Relaxed structures from a DFT study of interstitial O near the interface of orthorhombic Hf0.5Zr0.5O2(100) on amorphous Al2O3

They can include metastable forms and reference structures, such as a clean host or a free molecule. Learned potentials proposed many of the starting structures, and made any amorphous part.

A periodic cell (Al54Hf25O182Zr25, charge -2), relaxed in r2SCAN:
286
Lattice="11.3069 0 0 0.0483 11.343 0 0 0 24.4208" pbc="T T T"
O 7.109 3.976 0.049
O 6.184 1.596 0.057
O 3.612 8.183 0.104
O 7.541 8.669 0.102
O 4.482 10.761 0.067
O 1.389 3.411 0.152
O 4.681 4.487 0.183
O 8.621 6.113 0.177
O 10.072 10.078 0.37
O 8.925 2.171 0.453
O 11.123 6.458 0.494
O 1.803 10.995 0.503
Zr 6.407 11.122 0.948
Zr 1.904 1.656 1.139
Zr 4.136 6.392 1.055
Zr 8.846 4.258 1.193
Zr 11.085 8.319 1.244
Hf 5.543 3.052 1.435
Hf 1.065 5.077 1.424
Hf 9.858 0.628 1.547
Hf 7.531 7.2 1.532
Hf 3.244 9.746 1.458
O 3.784 1.795 1.76
O 8.156 10.968 1.942
O 10.658 4.018 2.044
O 1.547 8.605 2.039
O 5.899 6.14 2.231
O 9.433 7.916 2.419
O 5.08 10.246 2.442
O 0.411 1.142 2.49
O 7.288 3.414 2.545
O 2.792 5.652 2.525
O 6.067 1.229 2.674
O 3.87 8.025 2.713
O 1.646 3.404 2.77
O 8.329 5.67 2.814
O 10.53 10.288 2.836
O 4.82 3.907 3.147
O 0.367 6.397 3.071
O 7.085 8.581 3.065
O 2.638 10.945 3.118
O 9.396 1.783 3.191
Zr 4.365 0.667 3.713
Zr 8.78 9.679 3.736
Zr 11.173 2.895 3.811
Zr 2.117 7.447 3.79
Zr 6.45 5.13 3.947
Hf 7.568 1.859 4.074
Hf 3.051 4.102 4.137
Hf 9.863 6.377 4.071
Hf 5.331 8.726 4.08
Hf 0.774 10.891 4.081
O 3.173 2.02 4.616
O 10.008 4.343 4.627
O 0.838 8.809 4.559
O 7.663 11.145 4.604
O 5.499 6.766 4.685
O 0.159 1.288 5.142
O 2.436 5.85 5.118
O 9.201 8.103 5.073
O 4.716 10.433 5.092
O 7.013 3.535 5.159
O 5.778 1.396 5.363
O 1.328 3.566 5.4
O 8.08 5.853 5.383
O 3.542 8.207 5.356
O 10.305 10.385 5.411
O 4.658 4.521 5.594
O 8.863 2.002 5.812
O 11.096 6.547 5.808
O 6.654 8.921 5.802
O 1.879 10.906 5.812
Zr 2.068 1.677 6.442
Zr 8.75 4.106 6.394
Zr 4.239 6.467 6.39
Zr 11.028 8.634 6.381
Zr 6.445 10.981 6.405
Hf 10.013 0.626 6.732
Hf 5.483 3.005 6.748
Hf 0.941 5.114 6.74
Hf 7.772 7.464 6.696
Hf 3.26 9.789 6.805
O 3.678 0.5 7.074
O 6.105 6.336 7.249
O 3.522 2.869 7.272
O 10.527 3.955 7.287
O 1.533 8.518 7.254
O 8.279 10.856 7.311
O 2.762 5.642 7.647
O 0.533 1.081 7.796
O 7.307 3.424 7.767
O 9.549 7.981 7.75
O 5.231 10.068 7.923
O 6.036 1.244 8.031
O 8.501 5.702 7.98
O 3.919 7.945 7.998
O 10.648 10.214 8.023
O 1.391 3.543 8.174
O 0.381 6.301 8.448
O 9.389 1.72 8.49
O 5.048 4.142 8.531
O 7.236 8.434 8.521
O 2.673 10.44 8.735
Zr 4.351 0.442 9.037
Zr 6.695 5.228 9.015
Zr 2.138 7.385 8.992
Zr 11.06 2.851 9.109
Zr 8.839 9.722 9.062
Hf 3.14 3.927 9.166
Hf 9.909 6.431 9.346
Hf 0.8 10.785 9.338
Hf 7.57 1.872 9.393
Hf 5.415 8.568 9.42
O 3.139 1.873 9.816
O 5.408 6.551 9.856
O 0.865 8.751 9.919
O 10.09 4.399 10.018
O 7.691 11.186 9.958
O 2.481 5.685 10.175
O 0.164 1.168 10.375
O 7.05 3.604 10.365
O 9.305 8.127 10.438
O 8.1 5.902 10.574
O 4.746 10.319 10.578
O 10.299 10.427 10.639
O 5.745 1.358 10.722
O 3.517 8.047 10.678
O 1.336 3.432 10.763
O 6.798 8.908 11.043
O 8.908 2.029 11.161
O 4.374 4.197 11.204
O 11.127 6.604 11.197
O 2.075 10.886 11.266
Zr 1.901 1.552 11.53
Zr 4.111 6.23 11.599
Zr 8.651 4.171 11.665
Zr 11.062 8.743 11.657
Zr 6.54 10.881 11.708
Hf 0.832 5.04 11.843
Hf 7.888 7.425 11.972
Hf 3.402 9.523 12.125
Hf 10.045 0.624 12.156
Hf 5.364 2.751 12.189
O 5.914 6.827 12.354
O 3.456 1.968 12.748
O 10.492 4.12 12.662
O 2.354 5.925 12.721
O 8.46 10.687 12.706
O 1.506 8.528 12.813
O 0.42 1.625 12.967
O 7.113 3.407 12.982
O 8.351 5.718 13.126
O 11.105 10.352 13.14
O 6.136 0.924 13.225
O 9.684 8.082 13.154
O 5.218 9.79 13.236
O 3.82 7.703 13.454
O 9.442 1.984 13.915
Al 10.992 2.977 13.949
O 1.396 3.863 13.941
Al 5.634 7.807 13.892
O 7.399 8.261 13.853
O 2.879 10.444 13.916
Al 2.115 7.164 14.044
O 4.426 3.814 14.133
Al 8.698 9.514 14.072
Al 2.921 2.891 14.176
Al 1.208 9.918 14.19
Al 7.926 2.727 14.364
O 0.321 6.374 14.498
Al 6.42 0.324 14.841
Al 7.694 5.741 14.757
O 5.947 6.085 14.811
Al 10.186 7.351 14.754
Al 4.237 9.946 15
Al 4.488 5.181 15.196
O 1.588 8.428 15.303
O 7.808 10.555 15.269
O 8.1 4.139 15.431
Al 0.982 4.96 15.404
O 2.772 5.825 15.368
O 10.041 9.046 15.43
O 7.012 1.808 15.504
O 2.415 2.07 15.549
O 5.28 8.513 15.508
O 10.82 3.867 15.6
O 0.786 10.976 15.643
O 8.929 6.598 15.757
O 5.091 11.315 15.817
Al 1.686 0.892 16.5
O 3.257 9.936 16.529
Al 11.038 9.955 16.594
Al 9.382 3.99 16.66
O 4.459 4.886 16.954
Al 6.131 8.145 17.006
Al 2.229 8.64 16.95
Al 8.239 10.297 16.96
Al 7.34 1.982 17.194
O 1.181 5.22 17.232
O 9.091 2.326 17.276
O 7.869 8.629 17.344
O 6.658 6.456 17.441
Al 2.936 5.662 17.467
O 9.841 10.902 17.453
Al 4.359 10.998 17.492
O 0.494 1.405 17.735
Al 8.568 6.88 17.678
O 7.324 0.288 17.756
O 3.104 7.381 17.778
O 0.74 9.171 17.825
O 2.802 0.626 17.859
O 6.455 3.216 17.904
Al 5.949 4.854 17.913
O 5.357 9.417 17.936
O 8.998 5.075 17.998
Al 10.139 1.208 18.185
O 10.344 7.151 18.257
Al 0.226 5.847 18.597
O 5.074 0.311 18.995
Al 1.654 1.087 19.167
O 3.12 5.343 19.297
Al 0.054 8.335 19.311
Al 6.901 0.1 19.467
O 1.223 6.992 19.493
Al 5.003 9.213 19.618
O 1.676 2.843 19.742
O 5.869 4.94 19.68
O 7.992 6.81 19.721
O 10.196 2.094 19.76
O 10.857 4.728 19.778
Al 3.063 7.237 19.766
O 3.225 9.201 19.835
O 4.997 7.474 19.868
O 8.755 0.155 20.047
Al 9.046 5.134 19.964
O 0.532 11.189 19.967
O 9.835 8.902 20.132
Al 3.052 3.883 20.245
O 4.449 2.837 20.33
O 8.13 3.69 20.304
Al 6.318 6.462 20.348
Al 4.449 1.081 20.44
O 6.805 1.63 20.355
Al 0.078 3.189 20.408
O 6.413 10.014 20.354
O 2.768 0.545 20.5
Al 6.282 3.377 20.48
Al 8.596 1.96 20.631
Al 2.058 10.242 20.743
Al 10.247 10.595 20.659
O 0.83 8.938 20.969
Al 8.915 7.699 21.154
O 9.316 5.986 21.572
O 3.042 7.173 21.799
O 2.51 4.303 21.93
O 5.002 0.293 21.954
O 7.739 8.709 22.03
O 0.211 2.759 22.115
O 6.422 6.258 22.083
Al 6.325 10.296 22.108
O 6.254 3.518 22.283
O 8.749 2.059 22.388
O 0.465 6.354 22.429
Al 0.274 8.113 22.413
O 2.786 10.098 22.406
O 10.308 10.576 22.406
O 5.299 8.888 22.547
Al 2.125 5.907 22.647
Al 3.595 8.557 22.805
Al 1.787 2.987 22.912
O 9.864 7.991 22.883
Al 3.64 0.144 23.1
Al 6.598 7.782 23.125
Al 10.053 5.993 23.311
O 2.727 1.604 23.359
Al 7.33 2.495 23.422
Al 10.178 2.475 23.422
Al 6.048 4.979 23.404
Al 8.84 9.581 23.418
O 7.439 10.871 23.377
O 10.023 4.221 23.776
O 0.813 8.941 23.828
Al 0.243 10.683 23.826
O 11.128 1.108 24.235
O 5.918 6.689 24.34
O 2.406 5.842 24.373

A periodic cell (Al54Hf25O182Zr25), relaxed in HSE06:
286
Lattice="11.3069 0 0 0.0483 11.343 0 0 0 24.4208" pbc="T T T"
O 6.22 1.602 0.075
O 7.127 3.968 0.055
O 8.635 6.118 0.14
O 3.634 8.179 0.126
O 7.561 8.669 0.09
O 4.5 10.774 0.083
O 1.395 3.406 0.16
O 4.709 4.493 0.216
O 10.094 10.075 0.389
O 9.004 2.196 0.479
O 11.144 6.459 0.529
O 1.815 10.989 0.519
Zr 6.435 11.126 0.93
Zr 1.905 1.65 1.12
Zr 8.911 4.266 1.114
Zr 4.171 6.385 1.061
Zr 11.12 8.316 1.238
Hf 5.543 3.039 1.444
Hf 1.1 5.075 1.435
Hf 9.888 0.626 1.55
Hf 7.567 7.217 1.504
Hf 3.244 9.748 1.451
O 3.782 1.8 1.771
O 8.177 10.99 1.941
O 10.674 4.044 2.068
O 1.57 8.589 2.077
O 5.952 6.113 2.219
O 9.459 7.94 2.406
O 0.434 1.147 2.489
O 2.834 5.659 2.547
O 5.076 10.289 2.458
O 7.343 3.415 2.554
O 6.078 1.235 2.681
O 1.652 3.417 2.787
O 8.431 5.679 2.751
O 3.916 8.03 2.754
O 10.573 10.293 2.875
O 7.097 8.662 3.002
O 0.415 6.414 3.109
O 2.655 10.94 3.126
O 9.41 1.774 3.21
O 4.884 3.816 3.228
Zr 4.336 0.71 3.693
Zr 8.803 9.659 3.693
Zr 11.17 2.885 3.778
Zr 6.692 5.021 3.789
Zr 2.163 7.429 3.8
Hf 5.34 8.858 4.037
Hf 7.574 1.824 4.08
Hf 3.085 4.09 4.144
Hf 9.912 6.345 4.08
Hf 0.82 10.886 4.116
O 3.124 2.003 4.614
O 6.06 6.963 4.644
O 7.734 11.139 4.616
O 10.035 4.311 4.663
O 5.069 5.953 4.695
O 1.002 8.85 4.669
O 9.204 8.082 5.05
O 0.148 1.271 5.134
O 4.656 10.471 5.127
O 6.921 3.522 5.205
O 2.37 5.845 5.178
O 5.801 1.317 5.361
O 1.292 3.544 5.406
O 8.181 5.766 5.391
O 3.701 8.087 5.389
O 10.382 10.346 5.448
O 8.841 2.014 5.831
O 11.112 6.566 5.822
O 6.688 8.99 5.775
O 2.072 11.078 5.862
O 4.135 4.147 5.974
Zr 1.947 1.79 6.412
Zr 8.742 4.058 6.432
Zr 10.993 8.608 6.411
Zr 6.507 10.943 6.404
Zr 4.13 6.309 6.534
Hf 7.697 7.41 6.632
Hf 9.981 0.6 6.728
Hf 0.93 5.128 6.729
Hf 3.249 9.68 6.742
Hf 5.461 2.854 6.766
O 6.038 6.235 7.213
O 3.769 1.655 7.315
O 10.569 3.987 7.323
O 1.532 8.553 7.293
O 8.309 10.855 7.331
O 0.45 1.1 7.747
O 9.476 7.948 7.72
O 7.246 3.402 7.776
O 2.678 5.644 7.772
O 5.04 10.189 7.793
O 8.411 5.669 7.991
O 3.863 7.939 8.036
O 10.636 10.181 8.042
O 6.121 1.151 8.053
O 1.597 3.371 8.066
O 7.141 8.493 8.42
O 9.403 1.776 8.485
O 4.885 3.984 8.514
O 0.351 6.309 8.454
O 2.681 10.769 8.514
Zr 6.619 5.145 9.016
Zr 2.083 7.386 9.046
Zr 4.368 0.554 9.057
Zr 11.099 2.853 9.065
Zr 8.82 9.69 9.065
Hf 9.851 6.383 9.337
Hf 0.81 10.817 9.305
Hf 7.602 1.844 9.423
Hf 3.082 3.987 9.395
Hf 5.382 8.565 9.406
O 5.369 6.526 9.823
O 0.928 8.817 9.932
O 3.19 1.951 9.952
O 10.064 4.365 10
O 7.711 11.162 9.975
O 0.188 1.187 10.32
O 2.43 5.723 10.265
O 7.018 3.585 10.354
O 9.295 8.106 10.404
O 4.742 10.317 10.517
O 8.056 5.877 10.551
O 10.299 10.425 10.634
O 5.736 1.336 10.725
O 1.303 3.47 10.735
O 3.516 8.049 10.68
O 6.791 8.893 10.989
O 8.886 2.021 11.165
O 4.35 4.23 11.241
O 11.12 6.617 11.178
O 2.11 10.922 11.201
Zr 1.868 1.549 11.547
Zr 4.093 6.272 11.648
Zr 8.619 4.156 11.658
Zr 11.048 8.753 11.653
Zr 6.514 10.854 11.702
Hf 0.796 5.062 11.892
Hf 7.869 7.413 11.962
Hf 3.385 9.533 12.122
Hf 10.004 0.61 12.174
Hf 5.323 2.724 12.226
O 5.894 6.849 12.337
O 10.447 4.127 12.656
O 2.347 5.931 12.744
O 8.434 10.68 12.71
O 3.408 1.978 12.772
O 1.495 8.539 12.795
O 0.378 1.641 12.939
O 7.092 3.381 12.968
O 8.307 5.707 13.1
O 9.67 8.085 13.13
O 11.11 10.354 13.114
O 6.1 0.906 13.215
O 5.202 9.785 13.182
O 3.809 7.706 13.441
O 7.385 8.258 13.828
O 9.42 1.98 13.905
Al 10.959 2.986 13.947
O 1.359 3.876 13.917
Al 5.623 7.808 13.891
O 2.868 10.439 13.905
O 4.405 3.805 14.142
Al 2.103 7.166 14.057
Al 8.671 9.508 14.08
Al 2.883 2.908 14.196
Al 1.195 9.915 14.196
Al 7.913 2.732 14.366
O 0.308 6.378 14.475
Al 7.678 5.748 14.749
Al 10.176 7.361 14.742
Al 6.402 0.328 14.844
O 5.925 6.087 14.791
Al 4.213 9.946 15.012
Al 4.471 5.178 15.204
O 1.581 8.429 15.296
O 7.781 10.55 15.268
O 8.088 4.146 15.417
Al 0.962 4.967 15.407
O 2.754 5.82 15.362
O 10.036 9.057 15.4
O 6.998 1.81 15.498
O 5.274 8.528 15.494
O 2.342 2.102 15.558
O 10.8 3.877 15.589
O 0.777 10.976 15.639
O 8.918 6.607 15.734
O 5.066 11.318 15.807
Al 1.664 0.897 16.512
O 3.242 9.934 16.532
Al 11.019 9.963 16.589
Al 9.366 3.996 16.657
O 4.446 4.9 16.957
Al 6.124 8.152 16.999
Al 2.211 8.641 16.954
Al 8.217 10.307 16.962
Al 7.33 1.993 17.193
O 1.165 5.233 17.227
O 9.081 2.333 17.273
O 7.86 8.633 17.331
O 6.65 6.465 17.428
O 9.82 10.906 17.442
Al 2.92 5.664 17.481
Al 4.345 10.999 17.496
Al 8.557 6.885 17.678
O 7.313 0.3 17.76
O 0.478 1.383 17.755
O 3.088 7.383 17.777
O 0.718 9.17 17.814
O 2.793 0.631 17.858
O 6.451 3.233 17.894
Al 5.941 4.867 17.913
O 5.348 9.42 17.931
O 8.987 5.084 17.989
Al 10.118 1.207 18.193
O 10.331 7.152 18.266
Al 0.216 5.854 18.599
O 5.066 0.308 19
Al 1.648 1.08 19.178
O 3.105 5.345 19.303
Al 0.049 8.34 19.31
Al 6.892 0.108 19.471
O 1.214 6.999 19.494
Al 4.998 9.217 19.615
O 5.862 4.947 19.678
O 7.983 6.813 19.721
O 10.185 2.098 19.765
O 1.674 2.837 19.752
O 10.85 4.723 19.768
Al 3.056 7.243 19.765
O 3.222 9.199 19.842
O 4.992 7.479 19.873
Al 9.043 5.139 19.953
O 0.534 11.186 19.989
O 8.753 0.164 20.052
O 9.84 8.911 20.137
Al 3.047 3.883 20.25
O 4.446 2.839 20.338
O 8.123 3.7 20.314
Al 4.446 1.083 20.444
O 6.8 1.638 20.361
Al 0.075 3.188 20.403
Al 6.312 6.465 20.35
O 6.405 10.021 20.358
O 2.768 0.54 20.51
Al 6.274 3.386 20.474
Al 8.591 1.97 20.636
Al 10.247 10.598 20.666
Al 2.062 10.239 20.753
O 0.832 8.939 20.977
Al 8.917 7.705 21.139
O 9.335 6.001 21.554
O 3.044 7.173 21.821
O 2.509 4.298 21.942
O 5.006 0.301 21.964
O 7.753 8.719 22.029
O 0.211 2.752 22.114
O 6.431 6.264 22.087
Al 6.325 10.297 22.11
O 6.24 3.537 22.287
O 8.739 2.069 22.403
Al 0.286 8.115 22.415
O 2.793 10.093 22.422
O 10.299 10.567 22.419
O 0.481 6.357 22.459
O 5.309 8.891 22.563
Al 2.139 5.903 22.664
Al 3.608 8.552 22.815
Al 1.785 2.979 22.911
O 9.879 7.989 22.889
Al 3.647 0.141 23.104
Al 6.613 7.787 23.116
Al 10.07 6.014 23.283
O 2.725 1.598 23.384
Al 7.3 2.514 23.386
Al 10.191 2.469 23.415
Al 6.07 4.993 23.413
Al 8.857 9.578 23.409
O 7.431 10.864 23.396
O 10.051 4.233 23.759
O 0.821 8.937 23.842
Al 0.246 10.675 23.824
O 11.156 1.098 24.231
O 5.935 6.698 24.345
O 2.442 5.835 24.394

A periodic cell (Al54Hf25O182Zr25), relaxed in HSE06:
286
Lattice="11.3069 0 0 0.0483 11.343 0 0 0 24.4208" pbc="T T T"
O 7.098 3.957 0.044
O 6.191 1.603 0.094
O 1.36 3.392 0.137
O 3.612 8.163 0.106
O 7.542 8.65 0.11
O 4.473 10.778 0.092
O 4.689 4.487 0.232
O 8.614 6.09 0.191
O 10.066 10.072 0.384
O 8.98 2.18 0.5
O 11.116 6.476 0.505
O 1.796 10.981 0.517
Zr 6.405 11.117 0.943
Zr 4.134 6.376 1.049
Zr 1.89 1.642 1.109
Zr 8.837 4.239 1.168
Zr 11.088 8.329 1.23
Hf 1.037 5.072 1.371
Hf 3.233 9.718 1.446
Hf 9.866 0.607 1.539
Hf 5.537 3.046 1.473
Hf 7.529 7.184 1.525
O 3.754 1.844 1.79
O 8.151 10.966 1.957
O 10.617 4.071 2.083
O 1.539 8.566 2.053
O 5.9 6.133 2.257
O 9.449 7.9 2.423
O 0.412 1.122 2.484
O 2.767 5.618 2.482
O 5.075 10.225 2.452
O 7.285 3.409 2.557
O 6.036 1.219 2.695
O 1.568 3.377 2.712
O 3.858 7.989 2.731
O 8.328 5.666 2.834
O 10.56 10.269 2.86
O 0.389 6.385 3.101
O 7.099 8.571 3.075
O 2.649 10.883 3.116
O 9.401 1.771 3.199
O 4.857 3.922 3.274
Zr 4.327 0.621 3.709
Zr 8.804 9.639 3.704
Zr 11.116 2.88 3.774
Zr 2.109 7.418 3.782
Zr 6.526 5.131 3.948
Hf 2.978 4.04 3.988
Hf 7.567 1.824 4.058
Hf 9.881 6.351 4.064
Hf 5.334 8.702 4.067
Hf 0.807 10.9 4.095
O 3.019 1.909 4.513
O 0.954 8.853 4.626
O 7.754 11.107 4.623
O 10.005 4.336 4.661
O 5.513 6.75 4.722
O 0.156 1.285 5.129
O 2.572 5.802 5.105
O 9.242 8.086 5.083
O 4.705 10.421 5.126
O 7.036 3.478 5.165
O 1.282 3.575 5.35
O 5.831 1.279 5.365
O 8.094 5.822 5.418
O 3.541 8.211 5.369
O 10.402 10.362 5.441
O 8.892 2.013 5.828
O 3.993 3.672 5.827
O 11.204 6.57 5.784
O 6.667 8.896 5.793
O 2.063 11.085 5.849
O 4.993 4.676 5.931
Zr 1.98 1.801 6.375
Zr 8.782 4.07 6.408
Zr 4.251 6.589 6.448
Zr 11.048 8.625 6.39
Zr 6.551 10.886 6.391
Hf 10.024 0.616 6.726
Hf 1.029 5.151 6.714
Hf 7.796 7.443 6.722
Hf 5.579 2.761 6.807
Hf 3.27 9.769 6.765
O 3.809 1.562 7.299
O 10.629 4.009 7.302
O 6.095 6.43 7.337
O 1.561 8.592 7.296
O 8.352 10.844 7.321
O 0.505 1.135 7.732
O 2.807 5.708 7.681
O 7.327 3.42 7.788
O 9.571 7.957 7.76
O 5.093 10.217 7.81
O 1.676 3.41 8.024
O 8.465 5.689 7.994
O 3.908 8.024 8.027
O 10.684 10.216 8.039
O 6.196 1.156 8.062
O 0.426 6.293 8.447
O 9.457 1.783 8.493
O 4.938 3.933 8.499
O 7.226 8.579 8.464
O 2.716 10.783 8.544
Zr 11.159 2.881 9.034
Zr 6.652 5.165 9.005
Zr 2.139 7.401 9.023
Zr 4.416 0.566 9.07
Zr 8.89 9.731 9.084
Hf 9.917 6.395 9.347
Hf 0.848 10.828 9.312
Hf 7.668 1.862 9.445
Hf 3.147 4.007 9.374
Hf 5.441 8.578 9.414
O 5.403 6.536 9.845
O 3.228 1.97 9.944
O 0.963 8.817 9.932
O 10.109 4.372 9.999
O 7.765 11.183 9.999
O 2.491 5.742 10.23
O 0.231 1.209 10.303
O 7.057 3.603 10.356
O 9.337 8.124 10.417
O 8.097 5.895 10.544
O 4.784 10.326 10.523
O 10.35 10.444 10.645
O 5.774 1.349 10.729
O 1.344 3.491 10.707
O 3.555 8.066 10.676
O 6.818 8.903 11.018
O 8.923 2.035 11.18
O 4.388 4.241 11.234
O 11.156 6.62 11.174
O 2.144 10.936 11.211
Zr 1.9 1.567 11.533
Zr 4.127 6.286 11.643
Zr 8.649 4.173 11.657
Zr 11.085 8.761 11.658
Zr 6.548 10.867 11.712
Hf 0.82 5.058 11.883
Hf 7.904 7.422 11.965
Hf 3.416 9.542 12.124
Hf 10.036 0.618 12.189
Hf 5.35 2.736 12.228
O 5.927 6.852 12.345
O 10.475 4.134 12.657
O 2.368 5.937 12.728
O 8.466 10.69 12.724
O 3.434 1.989 12.768
O 1.526 8.543 12.795
O 0.408 1.654 12.932
O 7.122 3.386 12.967
O 8.336 5.714 13.1
O 9.7 8.091 13.131
O 11.142 10.361 13.121
O 6.123 0.914 13.221
O 5.229 9.793 13.194
O 3.835 7.708 13.439
O 7.413 8.258 13.838
O 9.449 1.981 13.913
Al 10.985 2.993 13.948
O 1.383 3.882 13.916
Al 5.649 7.813 13.893
O 2.892 10.441 13.911
O 4.426 3.81 14.143
Al 2.125 7.168 14.05
Al 8.691 9.513 14.091
Al 2.905 2.912 14.195
Al 1.222 9.918 14.202
Al 7.936 2.729 14.366
O 0.327 6.383 14.471
Al 7.696 5.751 14.746
Al 10.195 7.364 14.744
Al 6.413 0.33 14.85
O 5.945 6.09 14.793
Al 4.232 9.944 15.018
Al 4.489 5.186 15.204
O 1.597 8.429 15.294
O 7.793 10.553 15.276
O 8.103 4.148 15.412
Al 0.977 4.974 15.404
O 2.769 5.823 15.358
O 10.048 9.06 15.406
O 7.014 1.813 15.5
O 5.292 8.527 15.497
O 2.359 2.103 15.555
O 10.816 3.882 15.587
O 0.791 10.976 15.645
O 8.937 6.606 15.736
O 5.079 11.319 15.815
Al 1.674 0.903 16.51
O 3.255 9.928 16.535
Al 11.029 9.967 16.593
Al 9.378 4.002 16.652
O 4.456 4.904 16.955
Al 6.136 8.152 17.004
Al 2.217 8.639 16.956
Al 8.223 10.309 16.971
Al 7.338 1.995 17.195
O 1.171 5.235 17.224
O 9.09 2.338 17.261
O 7.87 8.633 17.336
O 6.661 6.465 17.429
O 9.828 10.91 17.448
Al 2.926 5.662 17.479
Al 4.349 10.998 17.499
O 0.484 1.39 17.748
Al 8.564 6.882 17.676
O 7.322 0.304 17.77
O 3.091 7.38 17.78
O 0.721 9.164 17.816
O 2.794 0.628 17.859
O 6.455 3.231 17.9
Al 5.949 4.867 17.913
O 5.357 9.417 17.934
O 8.987 5.08 17.99
Al 10.125 1.216 18.178
O 10.331 7.148 18.266
Al 0.214 5.847 18.599
O 5.063 0.301 19.003
Al 1.643 1.073 19.177
O 3.1 5.337 19.298
Al 0.044 8.332 19.313
Al 6.887 0.1 19.48
O 1.211 6.992 19.493
Al 4.991 9.211 19.615
O 5.857 4.944 19.678
O 7.976 6.804 19.731
O 10.167 2.084 19.76
O 1.657 2.827 19.752
O 10.84 4.718 19.769
Al 3.051 7.236 19.764
O 3.216 9.194 19.84
O 4.986 7.474 19.874
Al 9.031 5.132 19.961
O 0.523 11.179 19.986
O 8.73 0.147 20.081
O 9.83 8.894 20.145
Al 3.034 3.872 20.24
O 4.433 2.831 20.325
O 8.113 3.689 20.317
Al 4.44 1.076 20.445
O 6.784 1.631 20.368
Al 0.056 3.178 20.4
Al 6.302 6.46 20.358
O 6.392 10.014 20.366
O 2.76 0.533 20.509
Al 6.262 3.379 20.467
Al 8.576 1.956 20.646
Al 2.05 10.231 20.749
Al 10.233 10.588 20.668
O 0.821 8.932 20.978
Al 8.9 7.693 21.152
O 9.307 5.984 21.573
O 3.031 7.163 21.799
O 2.485 4.286 21.926
O 4.992 0.296 21.971
O 7.732 8.709 22.04
O 0.178 2.748 22.11
O 6.406 6.259 22.097
Al 6.308 10.289 22.117
O 6.205 3.53 22.28
O 8.71 2.065 22.416
O 0.453 6.352 22.443
Al 0.257 8.109 22.414
O 2.779 10.085 22.418
O 10.284 10.553 22.419
Al 2.112 5.896 22.633
O 5.292 8.884 22.57
Al 3.588 8.54 22.799
Al 1.758 2.967 22.894
O 9.851 7.977 22.9
Al 3.627 0.134 23.104
Al 6.592 7.778 23.132
Al 10.041 5.995 23.302
O 2.7 1.589 23.376
Al 7.256 2.504 23.381
Al 10.161 2.473 23.43
Al 6.04 4.982 23.414
Al 8.829 9.565 23.416
O 7.406 10.853 23.41
O 10.029 4.225 23.794
O 0.796 8.935 23.835
Al 0.23 10.672 23.816
O 11.128 1.089 24.228
O 2.413 5.826 24.357
O 5.919 6.681 24.359
